Computed values

According to HSE06 on r2SCAN geometries, a Zn atom (bonded to 4 O; 2.50 Å from the defect) at an O vacancy holding two H (charge +2; as one H on metal and a hydroxyl; the missing O was bonded to 1 In, 1 Ga and 1 Zn; nearest metals Ga at 1.6 Å, Zn at 2.0 Å, Zn at 3.0 Å, In at 3.0 Å and In at 3.6 Å) in underdense amorphous InGaZnO4 of density 5.24 g/cm³ (remark: such values missed their lab check; a learned potential made the glass) has a nuclear quadrupole coupling constant C_Q of ⁶⁷Zn of -16.2 MHz.
At the r²SCAN level, a Zn atom (bonded to 4 O; 2.91 Å from the defect) at interstitial H (charge -1; as a hydroxyl; nearest metals In at 2.6 Å, In at 2.7 Å, In at 2.7 Å, Zn at 2.9 Å and Zn at 3.1 Å) in a-InZnO (In:Zn = 1:1) (remark: such values missed their lab check; a learned potential made the glass; metals trap two of the electrons, and in HSE06 such forms are almost never as stable as charge +1; includes a lasting rearrangement of the glass) shows a nuclear quadrupole coupling constant C_Q of ⁶⁷Zn of 12.7 MHz and an asymmetry parameter of the nuclear quadrupole interaction of 0.32.
At the HSE06 on r2SCAN geometries level, a Zn atom (bonded to 4 O; 3.88 Å from the defect) at an O vacancy (charge 0; the missing O was bonded to 4 In; nearest metals In at 1.7 Å, In at 1.9 Å, In at 2.4 Å, In at 2.7 Å and In at 3.6 Å) in amorphous indium gallium zinc oxide with an atomic ratio of In:Ga:Zn = 2:1:1 (remark: such values missed their lab check; a learned potential made the glass) shows a nuclear quadrupole coupling constant C_Q of ⁶⁷Zn of -15.3 MHz.
According to LAK on r2SCAN geometries, a Zn atom (bonded to 4 O; 3.46 Å from the defect) at an O vacancy holding two H (charge +2; as one H on metal and a hydroxyl; the missing O was bonded to 1 Ga and 3 Zn; nearest metals Ga at 1.7 Å, Zn at 2.0 Å, Zn at 2.1 Å, Zn at 2.4 Å and Ga at 3.3 Å) in amorphous In-Ga-Zn oxide (In:Ga:Zn = 1:3:6) (remark: such values missed their lab check; a learned potential made the glass; includes a lasting rearrangement of the glass) has a nuclear quadrupole coupling constant C_Q of ⁶⁷Zn of 18.6 MHz.
According to r²SCAN, a Zn atom (with a share of the trapped electrons; neighbours O at 1.95, 1.97 and 2.10 Å; nearest metal Zn at 2.37 Å; 2.16 Å from the defect) at interstitial H (charge -1; as a hydroxyl; nearest metals Zn at 2.0 Å, Zn at 2.2 Å, Zn at 2.6 Å, In at 2.6 Å and Zn at 2.7 Å) in amorphous In-Zn oxide (In:Zn = 1:3) (remark: such values missed their lab check; a learned potential made the glass; it may ionize in a larger cell; metals trap two of the electrons, and in HSE06 such forms are almost never as stable as charge +1; the sign means little, as η is near 1) has a nuclear quadrupole coupling constant C_Q of ⁶⁷Zn of 13.8 MHz and an asymmetry parameter of the nuclear quadrupole interaction of 0.89.
According to r²SCAN, a Zn atom (bonded to 4 O at 1.93 to 2.09 Å) in amorphous indium gallium zinc oxide with an atomic ratio of In:Ga:Zn = 2:2:1 (defect-free quenched configuration #7) (remark: such values missed their lab check; a learned potential made the glass) has a nuclear quadrupole coupling constant C_Q of ⁶⁷Zn of -18.6 MHz and an asymmetry parameter of the nuclear quadrupole interaction of 0.64.
At the LAK on r2SCAN geometries level, a Zn atom (bonded to 4 O at 1.95 to 2.08 Å) in a-GaZnO (Ga:Zn = 1:5) (defect-free quenched configuration #2) (remark: such values missed their lab check; a learned potential made the glass) shows a nuclear quadrupole coupling constant C_Q of ⁶⁷Zn of 21.6 MHz.
According to HSE06 on r2SCAN geometries, a Zn atom (bonded to 4 O; 2.35 Å from the defect) at an O vacancy (charge +2; the missing O was bonded to 1 Ga and 2 Zn; nearest metals Zn at 2.0 Å, Ga at 2.1 Å, Zn at 2.3 Å, In at 3.5 Å and Ga at 3.6 Å) in amorphous indium gallium zinc oxide with an atomic ratio of In:Ga:Zn = 4:2:3 (remark: such values missed their lab check; a learned potential made the glass) has a nuclear quadrupole coupling constant C_Q of ⁶⁷Zn of 40.6 MHz.
At the HSE06 on r2SCAN geometries level, a Zn atom (bonded to 4 O; 3.35 Å from the defect) at an O vacancy (charge +2; the missing O was bonded to 2 In and 2 Zn; nearest metals In at 2.2 Å, Zn at 2.3 Å, Zn at 2.4 Å, In at 2.6 Å and Zn at 3.4 Å) in a-InZnO (In:Zn = 1:2) (remark: such values missed their lab check; a learned potential made the glass; includes a lasting rearrangement of the glass) shows a nuclear quadrupole coupling constant C_Q of ⁶⁷Zn of 23.9 MHz.
According to HSE06 on r2SCAN geometries, a Zn atom (neighbours O at 1.92, 2.05, 2.10 and 2.12 Å; nearest metal Ga at 2.76 Å; 2.42 Å from the defect) at an O vacancy (charge +2; the missing O was bonded to 2 Ga and 2 Zn; nearest metals Ga at 2.1 Å, Zn at 2.4 Å, Zn at 2.8 Å, Ga at 3.0 Å and Zn at 3.4 Å) in amorphous Ga-Zn oxide (Ga:Zn = 1:2) (remark: such values missed their lab check; a learned potential made the glass; includes a lasting rearrangement of the glass) has a nuclear quadrupole coupling constant C_Q of ⁶⁷Zn of 23.2 MHz and an asymmetry parameter of the nuclear quadrupole interaction of 0.65.
According to HSE06 on r2SCAN geometries, a Zn atom (bonded to 4 O; 2.61 Å from the defect) at an O vacancy holding two H (charge +2; as one H on metal and a hydroxyl; the missing O was bonded to 2 In and 1 Ga; nearest metals Ga at 1.8 Å, In at 2.2 Å, In at 2.4 Å, Ga at 3.4 Å and Zn at 3.5 Å) in amorphous indium gallium zinc oxide with an atomic ratio of In:Ga:Zn = 3:1:2 (remark: such values missed their lab check; a learned potential made the glass) has a nuclear quadrupole coupling constant C_Q of ⁶⁷Zn of 21.0 MHz.
At the LAK on r2SCAN geometries level, a Zn atom (bonded to 4 O; 3.75 Å from the defect) at an O vacancy (charge 0; the missing O was bonded to 2 In and 1 Zn; nearest metals In at 1.4 Å, In at 2.1 Å, Zn at 2.2 Å, In at 3.2 Å and Zn at 3.3 Å) in amorphous indium gallium zinc oxide with an atomic ratio of In:Ga:Zn = 5:1:3 (remark: such values missed their lab check; a learned potential made the glass; the sign means little, as η is near 1) shows a nuclear quadrupole coupling constant C_Q of ⁶⁷Zn of -14.5 MHz.